Calculated properties

At the revTPSS level, ZnInN (space group P4/nmm) shows a DOS within ~0.2 eV of EF of 0.340 states/eV per atom.
According to DFT-PBEsol, Cs3Bi (space group P63/mmc) has a DOS within ~0.2 eV of EF of 0.457 states/eV per atom.
According to DFT-PBEsol, MoCo5Si4 (space group P4/mmm) has a DOS within ~0.2 eV of EF of 0.665 states/eV per atom, a spin polarization P close to the Fermi level of 0.53 %, an arithmetic mean of the Voigt and Reuss shear moduli of 75.67 GPa, a Hill-averaged Young's modulus of 206.2 GPa, an elastic stiffness coefficient c11 of 367.6 GPa and an elastic stiffness coefficient c12 of 139.5 GPa.
According to AM05, TaMoC2 (space group P-6m2) has a DOS within ~0.2 eV of EF of 0.513 states/eV per atom and a ⟨vF⟩ of 3.729 10⁵ m/s.
At the DFT (LDA) level, rhombohedral Po shows a DOS within ~0.2 eV of EF of 0.576 states/eV per atom and a ⟨vF⟩ of 15.74 10⁵ m/s.
According to hybrid DFT (HSE06), ScCu3P2 (space group P-3m1) (lattice parameters set to YCu3P2 values) has a DOS within ~0.2 eV of EF of 0.039 states/eV per atom, an arithmetic mean of the Voigt and Reuss shear moduli of 28.63 GPa, a Hill-averaged Young's modulus of 77.12 GPa, an elastic stiffness coefficient c11 of 172.3 GPa, an elastic stiffness coefficient c12 of 80.64 GPa and an elastic stiffness coefficient c13 of 49.49 GPa.
At the r2SCAN+rVV10 level, Ca2LiZn3Al4 (space group P-4m2) (remark: doubtful) shows a DOS within ~0.2 eV of EF of 0.366 states/eV per atom.
At the hybrid DFT (HSE06) level, Ni5Au2Sb (space group I4/mmm) (lattice parameters set to Ni5Mn2Sb values) shows a DOS within ~0.2 eV of EF of 0.413 states/eV per atom.
At the SCAN+rVV10 level, Ir4B (space group R-3m) (lattice parameters set to Pt4B values) shows a DOS within ~0.2 eV of EF of 0.883 states/eV per atom.
According to AM05, CoFe3Ni4 (space group P4/mmm) (+4.5% shear, axes [100] and [001]) has a DOS within ~0.2 eV of EF of 0.776 states/eV per atom, a spin polarization P close to the Fermi level of -46.00 % and a largest local magnetic moment (spin contribution) of 2.480 Bohr magnetons.
At the DFT-PBEsol level, Hf2Ir2Co2InGa (space group P-4m2) shows a DOS within ~0.2 eV of EF of 0.381 states/eV per atom, a spin polarization P close to the Fermi level of 54.51 % and a largest local magnetic moment (spin contribution) of 0.928 Bohr magnetons.
At the DFT (LDA) level, Fe2Au6Cu (space group C2/m) shows a DOS within ~0.2 eV of EF of 0.945 states/eV per atom, a spin polarization P close to the Fermi level of -70.00 % and a largest local magnetic moment (spin contribution) of 2.899 Bohr magnetons.
At the TM level, Pd3Sn (space group Fm-3m) shows a DOS within ~0.2 eV of EF of 0.420 states/eV per atom and a ⟨vF⟩ of 8.347 10⁵ m/s.
At the hybrid DFT (HSE06) level, MoNi7 (space group P-6m2) shows a DOS within ~0.2 eV of EF of 0.545 states/eV per atom, an arithmetic mean of the Voigt and Reuss shear moduli of 82.28 GPa, a Hill-averaged Young's modulus of 220.8 GPa, an elastic stiffness coefficient c11 of 362.8 GPa, an elastic stiffness coefficient c12 of 184.2 GPa and an elastic stiffness coefficient c13 of 147.8 GPa.
At the WC level, ScAu6Bi (space group P4/mmm) shows a DOS within ~0.2 eV of EF of 0.461 states/eV per atom.
According to DFT (r2SCAN), Pt2Si3 (space group P63/mmc) (-0.5% [11-20] uniaxial strain) has a DOS within ~0.2 eV of EF of 0.252 states/eV per atom, an energy difference ΔE with respect to the unstrained lattice of 0.101 meV atom⁻¹ and a uniaxial stress (tension positive) of -0.499 GPa.
At the WC level, InBi (space group P4/nmm) (-3.6% (100) biaxial strain) shows a DOS within ~0.2 eV of EF of 0.285 states/eV per atom.
According to MS0, CdPtAu6 (space group I4/mmm) has a DOS within ~0.2 eV of EF of 0.320 states/eV per atom.
According to SCAN, NbRuSi (space group P-62m) (lattice parameters set to HfRuSi values) has a DOS within ~0.2 eV of EF of 0.894 states/eV per atom.
According to DFT (LDA), SrCu2O3 (space group Cmmm) (-1.5% [001] uniaxial strain) has a DOS within ~0.2 eV of EF of 0.307 states/eV per atom.
According to DFT (r2SCAN), Pd6CuAl2 (space group Fmmm) has a DOS within ~0.2 eV of EF of 0.318 states/eV per atom, an arithmetic mean of the Voigt and Reuss shear moduli of 59.60 GPa, a Hill-averaged Young's modulus of 160.3 GPa, an isotropic Poisson ratio (VRH) of 0.345, a polycrystalline longitudinal sound velocity of 5.049 km/s and a transverse sound velocity vt of the polycrystalline aggregate of 2.455 km/s.
According to optB88-vdW, V5Pd (space group P4/mmm) (+1.6% biaxial strain in the (001) plane, other dimensions held) has a DOS within ~0.2 eV of EF of 1.193 states/eV per atom.
According to DFT (r2SCAN), BaIrSn (space group P4/nmm) has a DOS within ~0.2 eV of EF of 0.612 states/eV per atom.
At the LAK level, CoNi3Ge2 (space group P4mm) (+0.8% (001) biaxial strain) shows a DOS within ~0.2 eV of EF of 0.690 states/eV per atom, an energy difference ΔE with respect to the unstrained lattice of 1.435 meV atom⁻¹ and an average in-plane stress (σxx + σyy)/2 (tensile > 0) of 1.975 GPa.